First-principles data

| formula | space group | case | method | remark | result |
|---|---|---|---|---|---|
| amorphous InGaZnO$_4$ quenched at 270 K/ps | - | O atom (of a hydroxyl; neighbours Ga at 1.89 Å (which has 4 O), Zn at 2.00 Å (4 O), In at 2.48 Å (6 O); H at 1.017 Å; 1.02 Å from the defect) at interstitial H (charge +1; as a hydroxyl; nearest metals Zn at 2.4 Å, In at 2.6 Å, Ga at 2.6 Å, In at 2.8 Å and In at 2.9 Å), broadening of 1 eV, energy axis shifted so the ZnO peak matches experiment | LAK with a full core hole on r2SCAN geometries | not checked against measurements; a learned potential made the glass | peak cross-section of the O K-edge absorption (1st of 2 peaks) 1.10 Mb; peak cross-section of the O K-edge absorption (2nd of 2 peaks) 1.38 Mb |
| bare Mo(110) | - | reaction BuPO3H2 → C4H10O3P* + H* (by C-H scission; BuPO3H2 = butylphosphonic acid), 1.12 nm² cell, gas at 10 Pa | transition-state theory on r2SCAN+rVV10 | this method missed its lab check on sticking probabilities; assumes that the H is carried off; with estimated vibrations | log10 of the net rate per site in s⁻¹, ignoring competing reactions (150 °C) 4.3; log10 of the net rate per site in s⁻¹, ignoring competing reactions (250 °C) 4.3; log10 of the net rate per site in s⁻¹, ignoring competing reactions (350 °C) 4.3; log10 of the net rate per site in s⁻¹, ignoring competing reactions (450 °C) 4.2 |
| monoclinic (P21/c) ZrO2 with La on 3.12% of the cation sites, Y on 3.12% of the cation sites and compensating vacancies on 1.56% of the O sites | - | stress-free, one quasi-random Zr30LaYO63 cell | r²SCAN | not checked against measurements | calculated band gap (counting any defect levels) 3.93 eV |
| wurtzite aluminum nitride | P6$_3$mc | Ti-Li pair (TiAl–LiAl), ground-state configuration in each charge state | HSE06 | not checked against measurements | relaxation volume (charge 0) 5.9 Å³; slope of the formation energy with tensile biaxial strain in the (001) plane (charge 0) -201 meV/%; slope of the formation energy with tensile strain under uniaxial stress along [100] (charge 0, minimum over orientations) -72 meV/%; slope of the formation energy with tensile strain under uniaxial stress along [100] (charge 0, maximum over orientations) -71 meV/% |
| gas-phase dissociative ionization e⁻ + AlMe2(GeH3) → AlMe2 + GeH3⁺ + 2 e⁻ | - | - | ωB97M-V//ωB97X-D3(BJ) | not checked against measurements | thermochemical threshold energy at 0 K 10.92 eV |
| cleavage of adsorbed C$_2$H$_2$ into 2 surface-bound CH fragments on the silicon-terminated (011) surface of PtSi (unit cell with b < a < c) | - | - | rev-vdW-DF2 | not checked against measurements; the surface itself rearranges | reaction energy (each species adsorbed separately) 1.86 eV |
| Σ5 (430)/(100)[001] asymmetric tilt grain boundary in fcc Ir | - | - | r²SCAN | this method missed its lab check | grain boundary energy 1.814 J/m²; excess volume per area 0.43 Å |
| cyclo-CH(SiH$_2$)CHCHCHCH adsorbed on the Co/Si-terminated CoSi$_2$(110) surface | - | - | RPBE//rev-vdW-DF2 | the same calculation in rev-vdW-DF2 missed its lab check | formation energy (against SiH4(g), CH4(g) and H2(g)) 6.06 eV |
| amorphous SiO$_2$ film surface with an areal OH density of 4.1/nm² | - | reaction O-H* + Hf(OtBu)4 → O-Hf(OtBu)3* + tBuOH (Hf(OtBu)4 = tetrakis(tert-butoxo)hafnium) at a full inhibitor layer of bis(dimethylamino)dimethylsilane (bound by SiMe2(NMe2)2 + H* → SiC4H12N* + C2H7N; 2.1 per nm²), supercell area 1.45 nm², p$_{gas}$ = 10 Pa | transition-state theory on optB88-vdW//r2SCAN+rVV10 | not checked against measurements; one patch of a glass that a learned potential made; the slab has a lower form; with estimated vibrations | log10 of the reverse rate constant in s⁻¹ (250 °C) 6.4; log10 of the reaction probability per collision (250 °C) -13.0 |
| C14 CaMg$_2$ | - | r2SCAN-relaxed structure | r2SCAN + Boltzmann transport with a constant relaxation time | this method missed its lab check on Hall coefficients for a constant mean free path | ordinary weak-field Hall coefficient at 295 K (negative if electron-like) (field along a) 2.69 ×10⁻¹⁰ m³/C; ordinary weak-field Hall coefficient at 295 K (negative if electron-like) (field along c) 1.77 ×10⁻¹⁰ m³/C; ordinary weak-field Hall coefficient at 295 K (negative if electron-like) (averaged over directions) 2.38 ×10⁻¹⁰ m³/C |
| B4 zinc oxide | - | B interstitial defect (B$_{\mathrm{i}}$), using elemental reference phases for the atomic chemical potentials | r2SCAN with HSE06 band edges | a lower state may be missing; an unsure finite-size correction; not checked against measurements | formation energy with Fermi level in mid gap -1.11 eV; most stable charge with Fermi level in mid gap 3 e |
| diamond cubic silicon | Fd-3m | Al interstitial defect (Al$_{\mathrm{i}}$), charge +2, spin 1/2, about Td symmetry, nucleus: Si with 4 Si at 2.35 to 2.36 Å, 4.73 Å from the atom with the most spin, mean of 4 alike | HSE06 | the isotropic part lacks core polarization | isotropic ²⁹Si hyperfine coupling a -10.4 MHz; axial ²⁹Si hyperfine coupling b (A∥ = a + 2b) -0.21 MHz |